{"formula": "α-cristobalite SiO2(101) with 4.9 single silanols per nm²", "case": "C atom (in a molecule with no bond to the surface; bonded to 3 H and C; C-C 1.51 Å; one of 3 alike) of intact adsorbed Hf(NEtMe)4, coverage 0.61 per nm²", "xc": "r2SCAN ΔSCF on r2SCAN+rVV10 geometries", "remark": "not checked against measurements; at best metastable, as a reacted form is lower", "C 1s binding energy shift relative to C bonded to 3 H and one C in gas-phase Hf(NEtMe)4 [eV]": -0.24, "initial-state part of the C 1s shift (relative to C bonded to 3 H and C in gaseous Hf(NEtMe)4) [eV]": 0.51, "final-state (screening) part of the C 1s shift (relative to C bonded to 3 H and C in gaseous Hf(NEtMe)4) [eV]": -0.75}
{"formula": "bare Ru(0001)", "case": "C atom (bonded to 3 H and N; one of 6 alike) of intact adsorbed Al(NMe2)3, coverage 0.99 per nm²", "xc": "RPBE ΔSCF on r2SCAN+rVV10 geometries", "remark": "not checked against measurements", "core-level C 1s binding-energy shift (relative to C bonded to 3 H and N in gaseous Al(NMe2)3, after adding the adsorbate-free surface's work function) [eV]": -0.71}